DFT results

HSE06 run on β-gallium(III) oxide [C2/m, No. 12], pair made of Be at the Ga position and an O vacancy defect, charge 0, spin 1/2, on the Ga site with 4 O at a mean 1.84 Å and the O site with 3 Ga at a mean 1.91 Å, about Cs symmetry, nucleus: Ga with 4 O at 1.83 to 1.88 Å, 3.42 Å from the atom with the most spin (remark: this charge is never the stable one; the isotropic part lacks core polarization) finished: ⁶⁹Ga principal hyperfine coupling constant (smallest in magnitude) = 142 MHz, middle principal value of A(⁶⁹Ga) by magnitude = 142 MHz, largest-magnitude principal value of the ⁶⁹Ga hyperfine tensor = 155 MHz
HSE06 run on zinc-blende gallium arsenide, pair made of O at the As position and Si at the Ga position, charge -1, spin 1/2, about Cs symmetry, nucleus: Ga with 4 As at 2.46 to 2.48 Å, 4.48 Å from the atom with the most spin, mean of 2 alike (remark: this charge is never the stable one; the isotropic part lacks core polarization) finished: ⁶⁹Ga principal hyperfine coupling constant (smallest in magnitude) = 157 MHz, middle principal value of A(⁶⁹Ga) by magnitude = 160 MHz, largest-magnitude principal value of the ⁶⁹Ga hyperfine tensor = 176 MHz
HSE06 run on wurtzite GaN [P63mc], B on Ga's site next to Be on Ga's site, charge 0, spin 1/2, about Cs symmetry, nucleus: Ga with 4 N at 1.94 to 1.98 Å, 4.02 Å from the atom with the most spin, mean of 2 alike (remark: the isotropic part lacks core polarization) finished: ⁶⁹Ga principal hyperfine coupling constant (smallest in magnitude) = 0.68 MHz, middle principal value of A(⁶⁹Ga) by magnitude = 1.01 MHz, largest-magnitude principal value of the ⁶⁹Ga hyperfine tensor = 8.56 MHz